1. NiHf$_{2}$ (Fm$\bar{3}$m, No. 225): PBE lowest zone-center optical phonon frequency (negative if imaginary) 150.8 cm-1
2. MgZrInC (P-6m2): SevenNet-l3i5 (machine-learned potential) lowest zone-center optical phonon frequency (negative if imaginary) 33.98 cm-1